Within RPBE, SnCuSc(10-12) (space group P63mc) is found to have an adsorption energy of C by RPBE of 2.04 eV.
Within RPBE, InPd2Ti2(201) (space group P4/mbm) is found to have an adsorption energy of C by RPBE of 1.80 eV.
Ga2Rh3Ge5(111) (space group I4/mmm) was studied in RPBE, where its adsorption energy of C by RPBE equals 3.18 eV, its adsorption energy of CH3 by RPBE equals 0.60 eV and its adsorption energy of C less that of CH3 by RPBE equals 2.58 eV.
Within RPBE, NiTbSb2(001) (space group P4/nmm) is found to have an adsorption energy of C by RPBE of 3.62 eV, an adsorption energy of O by RPBE of -0.95 eV and an adsorption energy of C less that of O by RPBE of 4.57 eV.